DFT results

tetragonal Ag4LaZn8 [I4/mmm]
functional: r2SCAN
computed electronic band gap: 0.0 eV

trigonal GaGeSr [P3m1]
functional: r2SCAN
computed electronic band gap: 0.0 eV

tetragonal Au2Br8Ca [I422]
functional: HSE06
computed electronic band gap: 1.4 eV

rhombohedral Ag2Br6KY [R3]
functional: HSE06
computed electronic band gap: 3.4 eV

cubic Cl6Fr2S [Fm-3m]
functional: HSE06
computed electronic band gap: 3.0 eV

rhombohedral K4La3S8Y [R-3m]
functional: HSE06
computed electronic band gap: 3.4 eV

monoclinic P2Ra2S6 [P21/c]
functional: HSE06
computed electronic band gap: 4.2 eV

cubic BrK4O12 [Im-3]
functional: HSE06
computed electronic band gap: 1.5 eV